## Zr-Al compound ZrAl2 (Cmmm, no. 65), (100) surface
r²SCAN results
E_surf: 1.47 J/m^2